Simulation summary

1. CH2C(CH2)NH on the Si-terminated (111) surface of CoSi2: rev-vdW-DF2 (remark: this method missed its lab check) formation energy referenced to gas-phase CH4, NH3 and H2 2.53 eV
2. RuCl(CO)3 on the Al-terminated (100) surface of RuAl: optB88-vdW//rev-vdW-DF2 (remark: the same calculation in rev-vdW-DF2 missed its lab check; some starts fell apart, so it may be short-lived) formation energy E_f with respect to solid ruthenium and gaseous CH4, H2O, HCl and H2 2.37 eV
3. H atom adsorbed on Ir(111) at an O precoverage of 5.8 nm⁻², supercell area of 1.03 nm²: rev-vdW-DF2 (remark: this method missed its lab check on clean surfaces) reaction energy of formation from gaseous H2 -0.50 eV, weakening of adsorption relative to the clean surface (positive if weaker) 0.00 eV
4. Al(acac) adsorbed on Ni(111), acac: acetylacetonate: r2SCAN+rVV10//rev-vdW-DF2 (remark: the same calculation in rev-vdW-DF2 missed its lab check) formation energy relative to Al(s), CH4(g), H2O(g) and H2(g) 2.83 eV
5. N-vacancy defect near the interface between Al2O3 and GaN(0001), 0.9 Å into the GaN from interface 2, the N face, (000-1), of GaN against Al2O3, at a site bonded to 1 Al + 3 Ga, Fermi level at the VBM of GaN, against N2 molecules: HISS (remark: one site in one model; not checked against measurements) E^f (q = +2) -1.11 eV, E^f (q = +1) 0.04 eV, E^f (q = 0) 3.93 eV, E^f (q = -1) 8.30 eV
6. Ru(Me-amd) adsorbed on Ru/Si-terminated CsCl-type RuSi(110), Me-amd: N,N'-dimethylacetamidinate: RPBE//rev-vdW-DF2 (remark: the same calculation in rev-vdW-DF2 missed its lab check) formation energy relative to Ru(s), CH4(g), NH3(g) and H2(g) 6.40 eV
7. oxygen interstitial in a-InGaZnO4, at a site where it rests at charge 0 as a peroxide ion, with O bonded to In at 2.15 Å, Ga at 2.20 Å, In at 2.30 Å, and O bonded to Ga at 1.95 Å, Zn at 2.13 Å, Fermi level at the conduction band minimum, against ½O2: r²SCAN (remark: a learned potential made the glass; not checked against measurements, and a related check on crystals missed; a single hole may be bound too weakly; one site in one model; includes a lasting rearrangement of the glass) defect formation energy E^f[X^q] for q = -1 0.46 eV
8. AlH(CH3)2I adsorbed on Al/Sc-terminated Al3Sc(111): optB88-vdW//rev-vdW-DF2 (remark: the same calculation in rev-vdW-DF2 missed its lab check; some starts fell apart, so it may be short-lived) formation energy relative to Al(s), CH4(g), HI(g) and H2(g) -1.75 eV
9. Rh(cyclo[CH2CHCHCHCHCH])(EtCp) adsorbed on Rh(111): optB88-vdW//rev-vdW-DF2 (remark: the same calculation in rev-vdW-DF2 missed its lab check) formation energy w.r.t. Rh(s) + CH4(g) + H2(g) 10.55 eV
10. an O vacancy near the interface of amorphous Al2O3 on amorphous SiO2, 2.1 Å into the amorphous Al2O3 from interface 2, at a site bonded to 3 Al, Fermi level at the VBM of amorphous Al2O3, against O2 molecules: HSE06 (remark: one site in one model; includes a wider rearrangement of the stack; not converged with the cell's size; a lower structure may be missing; not checked against measurements) E^f (q = +2) -0.68 eV
11. interstitial O2 in amorphous In-Zn-O (In:Zn = 1:1), at a site beside a void where it rests at charge 0 as a triplet O2 molecule, with O bonded to Zn at 2.39 Å, and O bonded to Zn at 2.46 Å, Fermi level at the conduction band minimum, against O2 gas: r²SCAN (remark: a learned potential made the glass; not checked against measurements, and a related check on crystals missed; without dispersion; one site in one model) defect formation energy E^f[X^q] for q = 0 0.86 eV, defect formation energy E^f[X^q] for q = -1 0.55 eV
12. SiH3SiH2SiH2 adsorbed on Si-terminated C49-TiSi2(021) (axes a < c < b): RPBE//rev-vdW-DF2 (remark: the same calculation in rev-vdW-DF2 missed its lab check) formation energy referenced to gas-phase SiH4 and H2 0.03 eV
13. cyclo-CCCCHCHCH adsorption structure on Mo(321): optB88-vdW//rev-vdW-DF2 (remark: the same calculation in rev-vdW-DF2 missed its lab check) formation energy referenced to gas-phase CH4 and H2 5.54 eV
14. MoO2(NH3)Br/β-Mo2N(001) (mixed Mo/N termination): RPBE//rev-vdW-DF2 (remark: the same calculation in rev-vdW-DF2 missed its lab check) formation energy E_f with respect to solid molybdenum and gaseous HBr, NH3, H2O and H2 -3.35 eV
15. SiHI2 on the Si-terminated (10-12) surface of NbSi2: RPBE//rev-vdW-DF2 (remark: the same calculation in rev-vdW-DF2 missed its lab check; some starts fell apart, so it may be short-lived) formation energy referenced to gas-phase HI, SiH4 and H2 -1.50 eV
16. nitrogen incorporated in place of oxygen in an amorphous oxide of In, Ga and Zn in the atomic ratio 2:1:3, O site with Zn–O = 1.89 Å and In–O = 2.05, 2.12 Å before defect formation, EF = E_CBM, chemical potentials from ½N2 and ½O2: DD-PBE0 (remark: a learned potential made the glass; not checked against measurements, and a related check on crystals missed; one site in one model) defect formation energy E^f[X^q] for q = +1 5.41 eV, defect formation energy E^f[X^q] for q = -1 4.36 eV
17. AlCp adsorbed on Al-terminated θ-CuAl2(001): r2SCAN+rVV10//rev-vdW-DF2 (remark: the same calculation in rev-vdW-DF2 missed its lab check) formation energy (against AlCp(g)) -1.55 eV, formation energy w.r.t. Al(s) + CH4(g) + H2(g) 6.19 eV
18. N dopant at the O site of amorphous In-Zn-O with cation ratio In:Zn = 1:3, O site whose first shell was Zn (1.95, 1.98, 2.01 Å) and In (2.22 Å), electron chemical potential at the CBM, atomic chemical potentials set by ½N2 and ½O2: r²SCAN (remark: a learned potential made the glass; not checked against measurements, and a related check on crystals missed; one site in one model) defect formation energy E^f[X^q] for q = -1 3.85 eV
19. interstitial fluorine in amorphous indium gallium zinc oxide (In:Ga:Zn = 2:1:2), fluoride site at q = -1, F–In bond lengths 2.13 and 2.32 Å, Fermi level at the CBM, referenced to ½F2: HSE06 (relaxed in HSE06) (remark: a learned potential made the glass; not checked against measurements; one site in one model) defect formation energy E^f[X^q] for q = -1 -3.00 eV
20. chlorine incorporated in place of oxygen in an amorphous oxide of In, Ga and Zn in the atomic ratio 1:1:4, at an O site with original bond lengths of 1.91 and 1.92 Å (Zn–O) and 2.08 Å (In–O), EF at the CBM, relative to ½Cl2 and ½O2: HSE06 (remark: a learned potential made the glass; not checked against measurements; one site in one model; includes a lasting rearrangement of the glass) defect formation energy E^f[X^q] for q = -1 2.11 eV
21. Si vacancy (V_Si) near the interface of a coherent Si0.5Ge0.5 film on Si(001), 3.5 Å into the Si0.5Ge0.5 from interface 1, at a site bonded to 2 Ge + 2 Si, Fermi level at the VBM of Si0.5Ge0.5, against Si: HSE06 (remark: one site in one model; not checked against measurements) E^f (q = 0) 3.19 eV, E^f (q = -1) 3.56 eV, E^f (q = -2) 4.07 eV
22. an O vacancy near the interface of SiO2 on Si3N4, 5.1 Å into the amorphous SiO2 from interface 1, at a site bonded to 2 Si, Fermi level at the VBM of amorphous Si3N4, against O2 molecules: HSE06 (remark: one site in one model; includes a wider rearrangement of the stack; not converged with the cell's size; not checked against measurements) E^f (q = +2) 3.46 eV
23. missing O atom near the interface of amorphous Al2O3 with amorphous InGa3Zn2O8, d = 0.8 Å from interface 2 into a-InGa3Zn2O8, first shell 1 Al / 2 Ga, EF = EV (a-InGa3Zn2O8), μ ref. O2 molecule: HSE06 (remark: one site in one model; a lower structure may be missing; not checked against measurements) E^f (q = +2) -2.66 eV
24. HfNBr2 on the Hf/N-terminated (100) surface of HfN: optB88-vdW//rev-vdW-DF2 (remark: the same calculation in rev-vdW-DF2 missed its lab check; the program warned about an electronic state) formation energy relative to Hf(s), HBr(g), NH3(g) and H2(g) -5.96 eV
25. F on O's site in amorphous In-Ga-Zn oxide (In:Ga:Zn = 3:1:1), at an O site originally bonded to Zn at 1.96 Å, Zn at 2.06 Å, In at 2.08 Å, Zn at 2.14 Å, Fermi level at the conduction band minimum, against ½F2 and ½O2: r²SCAN (remark: a learned potential made the glass; not checked against measurements; one site in one model; the ion has left its site, so it's more like an interstitial near a neutral vacancy; in a larger cell the conduction band may take its electrons) defect formation energy E^f[X^q] for q = -1 0.29 eV
26. an O vacancy in amorphous Ga2O3, mean over 4 sites with 4 Ga around the O site, Fermi level at the conduction band minimum, against ½O2: HSE06 (remark: a learned potential made the glass; not checked against measurements) defect formation energy E^f[X^q] for q = +2 4.75 eV, defect formation energy E^f[X^q] for q = 0 3.84 eV
27. cyclic C(CHCH2)CCCHCH adsorbed on Si-terminated NiSi2(111): optB88-vdW//rev-vdW-DF2 (remark: the same calculation in rev-vdW-DF2 missed its lab check) formation energy referenced to gas-phase CH4 and H2 8.13 eV
28. SiCl2I on the Ni/Si-terminated (111) surface of NiSi: optB88-vdW//rev-vdW-DF2 (remark: the same calculation in rev-vdW-DF2 missed its lab check) ΔEf [HCl(g)/SiH4(g)/HI(g)/H2(g) reference] -3.72 eV
29. SiHI adsorbed on the Si-terminated TiSi(210) surface (b < c < a): optB88-vdW//rev-vdW-DF2 (remark: the same calculation in rev-vdW-DF2 missed its lab check) formation energy referenced to gas-phase SiH4, HI and H2 -1.78 eV
30. SiOC(CF3)(CHC(CF3)(O)) adsorbed on Cu(111): r2SCAN+rVV10//rev-vdW-DF2 (remark: the same calculation in rev-vdW-DF2 missed its lab check; some starts fell apart, so it may be short-lived) formation energy relative to H2O(g), CH4(g), SiH4(g), HF(g) and H2(g) 9.58 eV
31. atomic O adsorbed on Ru(0001) precovered with 15.7 Si per nm², 1.02 nm² cell: RPBE//rev-vdW-DF2 (remark: the same calculation in rev-vdW-DF2 missed its lab check on clean surfaces; the layer is metastable) formation energy referenced to gas-phase H2O and H2 -0.20 eV, weakening of adsorption relative to the clean surface (positive if weaker) -0.02 eV
32. O_i defect in amorphous In-Ga oxide, cation ratio In:Ga = 1:5, at a site where it rests at charge 0 as a peroxide ion, with O bonded to Ga at 1.88 Å, Ga at 1.96 Å, and O bonded to Ga at 1.87 Å, Fermi level at the conduction band minimum, against ½O2: r²SCAN (remark: a learned potential made the glass; not checked against measurements, and a related check on crystals missed; one site in one model) defect formation energy E^f[X^q] for q = 0 1.10 eV, defect formation energy E^f[X^q] for q = -2 -0.99 eV